* parallel bilayer of MgCl2 on H-MoTe2 in AbA CaB stacking, stacking listed bottom to top, anions in uppercase, layers strained to a common in-plane lattice constant: r²SCAN+rVV10 (remark: not checked against measurements) theoretical band gap 1.12 eV